Calculated properties

crystal; symmetry; system; theory; remark; result
Ga-Zn-O in the amorphous phase (Ga:Zn at. ratio 1:5); -; "O atom (bonded to 4 Zn; 3.81 Å from the defect) at an O vacancy with one H 2.3 Å away (charge -1; as H on metal; the missing O was bonded to 2 Ga and 1 Zn; the metals nearest to the vacant site are Ga at 1.6 Å, Ga at 1.8 Å, Zn at 2.5 Å, Zn at 2.9 Å and Zn at 3.3 Å)"; r2SCAN meta-GGA; "such values missed their lab check; a learned potential made the glass; metals trap two of the electrons, and in HSE06 such forms are almost never as stable as charge +1"; "oxygen-17 quadrupolar coupling C_Q -1.67 MHz; ηQ 0.63"
gaseous FCN; -; name: cyanogen fluoride; binary-encounter-Bethe (BEB) theory on G0W0 levels//ωB97X-D3(BJ); not checked against measurements; "total electron-impact ionization cross section at 15 eV 0.152 Å²; total electron-impact ionization cross section at 20 eV 0.825 Å²; total electron-impact ionization cross section at 30 eV 2.11 Å²; total electron-impact ionization cross section at 50 eV 3.51 Å²; total electron-impact ionization cross section at 70 eV 4.03 Å²; total electron-impact ionization cross section at 100 eV 4.20 Å²"
amorphous HfO2 with 6.7 OH/nm²; -; "gain peak (mostly the O-H stretch of weakly hydrogen-bonded OH bonded to two Hf; the higher in wavenumber of 2 such) in the infrared difference spectrum (after less before, reacting groups only, field normal to the surface, 20 cm-1 line width) of the step O-H* + HfCl4 → O-HfCl3* + HCl, 1.2 nm² cell"; r2SCAN+rVV10; "such values missed their lab check in r2SCAN+rVV10; one small patch, and a learned potential made the glass; the product may have lower forms"; vibrational frequency in the harmonic approximation 3747 cm^-1
amorphous In-Ga-Zn oxide (In:Ga:Zn = 2:1:3); -; O atom (neighbours Ga at 1.86 Å (which has 4 O), Zn at 1.98 Å (4 O), Zn at 2.06 Å (4 O), In at 2.25 Å (6 O)), defect-free, quenched sample 6, 1 eV broadening, energy scale calibrated to ZnO's measured peak; LAK with a full core hole on r2SCAN geometries; "not checked against measurements; a learned potential made the glass"; "O K-edge absorption intensity at the top of peak 1 of 2 (as a cross section) 1.14 Mb; cross section at the 2nd of 2 maxima in the O K-edge NEXAFS 0.87 Mb"
polar Pca2₁ phase of Hf0.5Zr0.5O2 with 3.12 cat.% Y and F on 1.56% of anion sites; -; stress-free, one quasi-random Zr16Hf15YO63F cell, uniform polarization reversal through the tetragonal structure; r2SCAN+rVV10; "this method missed its lab check; real films switch at far lower fields"; "theoretical intrinsic coercivity from the steepest slope of the polarization-reversal path, forward 13.5 MV/cm; backward intrinsic coercive field (maximum-slope estimate from the switching path) 13.9 MV/cm"
hcp Ru Σ7 (21-30)[0001] symmetrical tilt grain boundary with Pt impurity; -; substituting for Ru 0.8 Å from the boundary plane, one solute atom per 0.61 nm²; r2SCAN meta-GGA; this method missed its lab check; ΔE_seg (bulk Ru substitutional reference, negative = exothermic segregation) -0.15 eV
intermediate in the gas-phase ligand-exchange reaction ReF6 + Al(CH3)2Cl → ReClF5 + Al(CH3)2F; -; doublet, with both the old and the new bonds; PW6B95-D3(BJ)//ωB97X-D3(BJ); "not checked against measurements; strong spin-orbit coupling is left out"; enthalpy at 298 K with respect to the infinitely separated reactants -34.7 kJ/mol
hydroxylated α-Al2O3 (0001) facet with bridge-bonded OH at a surface concentration of 15.3/nm²; -; "C atom (in C2H6Al; bonded to 3 H and Al; one of 2 alike) of the adsorbed product of the step O-H* + AlMe3 → O-AlMe2* + CH4, coverage 0.73 per nm²"; r2SCAN ΔSCF on r2SCAN+rVV10 geometries; "not checked against measurements; the product may have lower forms"; "C 1s BE shift from the vapor-phase AlMe3 value for C with bonds to 3 H and Al -1.98 eV; C 1s core-electron binding-energy shift excluding final-state relaxation, relative to C coordinated by 3 H and Al in gas-phase AlMe₃ -1.10 eV"
a single C adatom on Ta(100); -; -; r2SCAN+rVV10; not checked against measurements; atomic adsorption energy with respect to the isolated atom (negative means binding) -9.578 eV
diamond cubic Si; Fd-3m; Ge on Si's site next to Pt on Si's site, net spin 1 μB at charge +1 and 0 μB at charge 0; r2SCAN meta-GGA; "the spin is unsure; the pair isn't bound at some charges; such energies were too low in their lab check"; "vertical transition energy for radiative electron capture, initial charge state +1 0.38 eV; vertical photoionisation energy for electron release from charge state 0 0.64 eV; vertical PL energy, valence band hole captured by the defect at q = 0 0.13 eV; E_abs for hole photoemission to the valence band from q = +1 (vertical) 0.39 eV"
a-InGaZnO (In:Ga:Zn = 2:3:1); -; O atom (neighbours Ga at 1.86 Å (which has 4 O), Zn at 1.91 Å (4 O), In at 2.11 Å (5 O)), defect-free, quenched sample 7, 1 eV broadening, energy scale calibrated to ZnO's measured peak; r2SCAN with a full core hole; "not checked against measurements; a learned potential made the glass"; "O K-edge absorption intensity at the top of peak 1 of 3 (as a cross section) 1.09 Mb; cross section at the 2nd of 3 maxima in the O K-edge NEXAFS 0.91 Mb; O K-edge XAS peak height (absolute cross section, 3rd of 3 peaks) 0.48 Mb"
CH3CH2OH* dissociation to CH2CH2OH* + H* on CO/Mo(110) with 10.7 CO species/nm²; -; 1.12 nm² cell; optB88-vdW//rev-vdW-DF2; not checked against measurements; surface reaction energy ΔE, each adsorbate in its own cell 0.34 eV